DFT results

## Ag2CaSiSe4 [I222], (1 0 0) face, 7.0 Å film
DFT (r2SCAN) results
remark: doubtful: the cells may differ in a second way, such as a distortion that only some of them made, so their differences needn't come from the stated change
surface energy: 0.23 J/m²

## AgSbS2 [P4mm], (100) surface, 5.5 Å film
WC results
remark: doubtful: it includes the strain energy of another functional's geometry
surface energy: 0.19 J/m²

## InGaNSb [Pmn21], (100) surface, 9.6 Å film
DFT-PBEsol results
surface energy: 0.35 J/m²

## ZrGe2O6 [P-31m], (10-11) face, 12.4 Å film
HSEsol results
remark: doubtful: it includes the strain energy of another functional's geometry
surface energy: 1.28 J/m²